Computed values

Q: What does the study of a defect in DD-RSH-CAM (with r²SCAN+rVV10's lattice and size correction) give for interstitial hydrogen in Ca2GaSbO6 (space group P2_1/c)?
A: The formation energy of interstitial H⁺ at the valence-band top, from H2 gas, by DD-RSH-CAM is -2.92 eV.

Task: estimate the the study of a defect in DD-RSH-CAM (with r²SCAN+rVV10's lattice and size correction) result for interstitial hydrogen in LiAs3O8 (space group P2_1/c).
Answer: formation energy of interstitial H⁺ at the valence-band top, from H2 gas, by DD-RSH-CAM -3.00 eV

Task: estimate the the study of a defect in DD-RSH-CAM (with r²SCAN's lattice and size correction) result for interstitial H in NiB32As32 (space group P-43m).
Answer: formation energy of interstitial H⁺ at the valence-band top, from H2 gas, by DD-RSH-CAM 1.37 eV

Task: estimate the the study of a defect in DD-RSH-CAM (with r²SCAN's lattice and size correction) result for interstitial hydrogen in InAlO3 (space group C2/c).
Answer: formation energy of interstitial H⁺ at the valence-band top, from H2 gas, by DD-RSH-CAM -3.86 eV